| crystal | symmetry | case | method | remark | result |
|---|---|---|---|---|---|
| ordered Sr0.5Ca0.5O2 | C2/m | - | MACE-MPA-0 (machine-learned potential) | doubtful: it relaxed to a cell whose proportions differ from the given one's by over 8% | shear modulus (Hill average) 36.53 GPa; Young's modulus (Hill average) 96.43 GPa; Poisson's ratio (Hill average) 0.320; longitudinal speed of sound in a polycrystal 6.121 km/s; transverse speed of sound in a polycrystal 3.151 km/s; elastic Debye temperature 431.6 K |
| NiPd6Zn | P4/mmm | - | MACE-MPA-0 (machine-learned potential) | - | shear modulus (Hill average) 51.84 GPa; Young's modulus (Hill average) 139.6 GPa; elastic constant C11 189.2 GPa; elastic constant C12 131.8 GPa; elastic constant C13 134.0 GPa; elastic constant C33 184.1 GPa |
| ZrGeO4 | I-4m2 | - | r²SCAN | - | shear modulus (Hill average) 58.99 GPa; Young's modulus (Hill average) 160.3 GPa; elastic constant C11 317.5 GPa; elastic constant C12 109.3 GPa; elastic constant C13 143.8 GPa |
| MnCoNi6 | Pmm2 | - | MEAM (force field) | - | shear modulus (Hill average) 82.92 GPa; Young's modulus (Hill average) 216.7 GPa; Poisson's ratio (Hill average) 0.307; longitudinal speed of sound in a polycrystal 5.862 km/s; transverse speed of sound in a polycrystal 3.095 km/s; elastic Debye temperature 460.8 K |
| Ag2Si3 | P-3m1 | - | PET-OMAD-S (machine-learned potential) | - | shear modulus (Hill average) 23.75 GPa; Young's modulus (Hill average) 65.30 GPa; elastic constant C11 125.3 GPa; elastic constant C12 64.71 GPa; elastic constant C13 73.19 GPa; elastic constant C33 107.8 GPa |
| MgScZr | I4mm | - | MACE-MPA-0 (machine-learned potential) | - | shear modulus (Hill average) 34.72 GPa; Young's modulus (Hill average) 87.24 GPa; elastic constant C11 125.7 GPa; elastic constant C12 13.05 GPa; elastic constant C13 49.09 GPa; elastic constant C33 68.56 GPa |
| O6Rb2RuSc | Fm-3m | - | MACE-MPA-0 (machine-learned potential) | - | shear modulus (Hill average) 66.58 GPa; Young's modulus (Hill average) 169.4 GPa; elastic constant C11 216.8 GPa; elastic constant C12 77.25 GPa; elastic constant C44 64.52 GPa; Poisson's ratio (Hill average) 0.272 |
| AlCu6Ni | P4/mmm | - | EAM (force field) | - | shear modulus (Hill average) 29.01 GPa; Young's modulus (Hill average) 78.90 GPa; elastic constant C11 112.6 GPa; elastic constant C12 86.28 GPa; elastic constant C13 84.12 GPa; elastic constant C33 111.7 GPa |
| AlNbO6Pb2 | Fm-3m | - | SevenNet-l3i5 (machine-learned potential) | - | shear modulus (Hill average) 78.25 GPa; Young's modulus (Hill average) 203.4 GPa; elastic constant C11 253.2 GPa; elastic constant C12 127.0 GPa; elastic constant C44 90.38 GPa; Poisson's ratio (Hill average) 0.299 |
| CaCoS6Sr2 | P21/c | using the Sr2CaIrS6 cell parameters | PET-OMat-S (machine-learned potential) | - | shear modulus (Hill average) 19.26 GPa; Young's modulus (Hill average) 50.45 GPa; Poisson's ratio (Hill average) 0.310; longitudinal speed of sound in a polycrystal 4.554 km/s; transverse speed of sound in a polycrystal 2.392 km/s; elastic Debye temperature 280.0 K |
| Be4HgSe2Te3 | R3m | - | MACE-MPA-0+D3(BJ) (machine-learned potential) | - | shear modulus (Hill average) 21.81 GPa; Young's modulus (Hill average) 58.55 GPa; elastic constant C11 89.56 GPa; elastic constant C12 37.36 GPa; elastic constant C13 47.51 GPa; elastic constant C33 125.2 GPa |
| Ga5In2P4Sb3 | R3m | - | MACE-MPA-0 (machine-learned potential) | - | shear modulus (Hill average) 21.22 GPa; Young's modulus (Hill average) 55.99 GPa; elastic constant C11 80.31 GPa; elastic constant C12 32.28 GPa; elastic constant C13 36.13 GPa; elastic constant C33 98.00 GPa |
| BHf4N4Ti | I4/m | - | MACE-MPA-0 (machine-learned potential) | - | shear modulus (Hill average) 161.1 GPa; Young's modulus (Hill average) 401.4 GPa; elastic constant C11 486.6 GPa; elastic constant C12 146.7 GPa; elastic constant C13 139.3 GPa; elastic constant C33 546.5 GPa |
| SiSb4Se7 | P-3m1 | - | r²SCAN+rVV10 | - | shear modulus (Hill average) 24.84 GPa; Young's modulus (Hill average) 61.24 GPa; elastic constant C11 96.91 GPa; elastic constant C12 25.30 GPa; elastic constant C13 20.98 GPa |
| ordered TiFeRhGa0.5Al0.5 | P-4m2 | - | HSE06 | - | shear modulus (Hill average) 145.8 GPa; Young's modulus (Hill average) 357.2 GPa; elastic constant C11 416.1 GPa; elastic constant C12 103.4 GPa; elastic constant C13 129.1 GPa; elastic constant C33 390.9 GPa |
| Al5As5InP | Pmm2 | - | r²SCAN | - | shear modulus (Hill average) 43.03 GPa; Young's modulus (Hill average) 108.4 GPa; Poisson's ratio (Hill average) 0.260; Vickers hardness (empirical estimate) 6.498 GPa; longitudinal speed of sound in a polycrystal 5.838 km/s |
| Se5Ti3 | C2/c | - | MACE-MPA-0 (machine-learned potential) | - | shear modulus (Hill average) 39.22 GPa; Young's modulus (Hill average) 93.91 GPa; Poisson's ratio (Hill average) 0.197; longitudinal speed of sound in a polycrystal 4.448 km/s; transverse speed of sound in a polycrystal 2.732 km/s; elastic Debye temperature 324.0 K |
| Ga2Al2N3Sb | Cm | - | PET-OMAD-S (machine-learned potential) | - | shear modulus (Hill average) 41.06 GPa; Young's modulus (Hill average) 106.1 GPa; Poisson's ratio (Hill average) 0.292; longitudinal speed of sound in a polycrystal 5.531 km/s; transverse speed of sound in a polycrystal 2.998 km/s; elastic Debye temperature 393.4 K |
| Hf5Ir4Pd | P4/mmm | - | PET-MAD-S 1.6 (machine-learned potential) | - | shear modulus (Hill average) 46.11 GPa; Young's modulus (Hill average) 127.5 GPa; elastic constant C11 220.7 GPa; elastic constant C12 152.7 GPa; elastic constant C13 154.6 GPa; elastic constant C33 276.4 GPa |
| ordered Sc2GeTe0.25Se0.75 | R-3m | - | r²SCAN | - | shear modulus (Hill average) 48.44 GPa; Young's modulus (Hill average) 120.1 GPa; elastic constant C11 136.3 GPa; elastic constant C12 44.37 GPa; elastic constant C13 49.88 GPa; elastic constant C33 132.5 GPa |
| BaZn2 | Imma | - | MACE-MPA-0 (machine-learned potential) | - | shear modulus (Hill average) 10.50 GPa; Young's modulus (Hill average) 27.95 GPa; Poisson's ratio (Hill average) 0.331; longitudinal speed of sound in a polycrystal 2.737 km/s; transverse speed of sound in a polycrystal 1.375 km/s; elastic Debye temperature 153.6 K |
| CrH6La | R-3m | - | GGA-PBEsol | - | shear modulus (Hill average) 38.09 GPa; Young's modulus (Hill average) 93.82 GPa; elastic constant C11 146.9 GPa; elastic constant C12 38.89 GPa; elastic constant C13 36.37 GPa; elastic constant C33 59.06 GPa |
| Ba2Cu6In | P-3m1 | - | PET-OMat-S (machine-learned potential) | - | shear modulus (Hill average) 10.39 GPa; Young's modulus (Hill average) 29.06 GPa; elastic constant C11 53.03 GPa; elastic constant C12 48.09 GPa; elastic constant C13 37.66 GPa; elastic constant C33 77.91 GPa |
| NaTaO2 | P63/mmc | - | LDA | - | shear modulus (Hill average) 122.6 GPa; Young's modulus (Hill average) 299.4 GPa; elastic constant C11 437.1 GPa; elastic constant C12 121.0 GPa; elastic constant C13 68.33 GPa |
| ordered Al0.25Ga0.75N | Pmm2 | - | GFN1-xTB (tight binding) | - | shear modulus (Hill average) 53.74 GPa; Young's modulus (Hill average) 136.2 GPa; Poisson's ratio (Hill average) 0.267; Vickers hardness (empirical estimate) 8.114 GPa; longitudinal speed of sound in a polycrystal 5.965 km/s; transverse speed of sound in a polycrystal 3.363 km/s |
| fcc Rn | - | relaxed from fcc | r²SCAN+D3(BJ) | - | shear modulus (Hill average) 1.96 GPa; Young's modulus (Hill average) 4.90 GPa; elastic constant C11 4.80 GPa; elastic constant C12 2.50 GPa; elastic constant C44 2.79 GPa |
| FeRh2Ti3 | P4/mmm | - | PET-OMat-S (machine-learned potential) | - | shear modulus (Hill average) 60.03 GPa; Young's modulus (Hill average) 162.1 GPa; elastic constant C11 281.8 GPa; elastic constant C12 114.9 GPa; elastic constant C13 143.9 GPa; elastic constant C33 250.0 GPa |
| C24H15BiF6O8S8 | P-1 | - | r²SCAN+D3(BJ) | - | shear modulus (Hill average) 8.12 GPa; Young's modulus (Hill average) 21.79 GPa; Poisson's ratio (Hill average) 0.341 |
| CuN2Sb | I-42d | - | GGA-PBEsol | - | shear modulus (Hill average) 41.54 GPa; Young's modulus (Hill average) 113.7 GPa; elastic constant C11 167.5 GPa; elastic constant C12 124.0 GPa; elastic constant C13 127.8 GPa; elastic constant C33 204.7 GPa |
| Mo3Pd5 | Pmm2 | - | EAM (force field) | - | shear modulus (Hill average) 25.38 GPa; Young's modulus (Hill average) 71.69 GPa; Poisson's ratio (Hill average) 0.412; longitudinal speed of sound in a polycrystal 3.989 km/s; transverse speed of sound in a polycrystal 1.542 km/s; elastic Debye temperature 206.8 K |
| CrI6NaRb2 | P-3m1 | - | SevenNet-l3i5 (machine-learned potential) | - | shear modulus (Hill average) 2.94 GPa; Young's modulus (Hill average) 7.54 GPa; elastic constant C11 12.93 GPa; elastic constant C12 4.56 GPa; elastic constant C13 1.44 GPa; elastic constant C33 12.19 GPa |
| IrMn8 | I4/mmm | - | SevenNet-l3i5 (machine-learned potential) | not the ground state | shear modulus (Hill average) 92.30 GPa; Young's modulus (Hill average) 253.5 GPa; elastic constant C11 486.2 GPa; elastic constant C12 196.1 GPa; elastic constant C13 301.1 GPa; elastic constant C33 446.5 GPa |